With WC, we obtain for tetragonal TaNbCu3Al3 [P4mm] ((001) plane strained biaxially by +3%) a calculated band gap of 0.00 eV.